BaPt₄Ga₂ (P4₂/mnm) by r2SCAN meta-GGA => electron occupation of the 4p subshell per gallium atom 2.2, mean energy of the filled gallium 4p states measured from the Fermi level -3.79 eV
IrPtP (P2₁/c) by r2SCAN meta-GGA => average Bader volume of Ir 16.8 Å3, average Bader volume of Pt 17.3 Å3, average Bader volume of P 11.9 Å3